DFT results

YBiOSe2 [P4/nmm, No. 129] / r2SCAN+D4 / formation energy: -1.90 eV/atom
scandium monotelluride [P63/mmc, No. 194] / r2SCAN+rVV10 / formation energy: -1.35 eV/atom
potassium barium phosphate [Pnma, No. 62] / r2SCAN / formation energy: -2.90 eV/atom
Hf2ZnN [Cmcm, No. 63] / r2SCAN / formation energy: -1.09 eV/atom
YPt4In4 [P63/mmc, No. 194] / r2SCAN / formation energy: -0.82 eV/atom
Ba3Mo2O8 [C2] / r2SCAN+U / formation energy: -2.65 eV/atom
RbAsH2 [Pmmn] / r2SCAN+rVV10 / formation energy: -0.30 eV/atom
SrAgTeF [P4/nmm, No. 129] / r2SCAN / formation energy: -2.15 eV/atom
ZrAu3 [Pmmn] / PBEsol / formation energy: -0.56 eV/atom
Ag2HgSnSe2S2 [P1, No. 1] / r2SCAN+rVV10 / formation energy: -0.28 eV/atom
Zr5O2 [C2/c, No. 15] / PBEsol / formation energy: -1.67 eV/atom
La6ZnSi2 [Immm, No. 71] / r2SCAN / formation energy: -0.45 eV/atom
BaPd3Sb [Imma] / r2SCAN+rVV10 / formation energy: -0.68 eV/atom
Cu12GaSi3 [P4/mmm, No. 123] / r2SCAN / formation energy: -0.06 eV/atom
Zr2CoCuSn2 [P3m1, No. 156] / r2SCAN+rVV10 / formation energy: -0.49 eV/atom
ZrNi2B2 [I4/mmm] / r2SCAN / formation energy: -0.67 eV/atom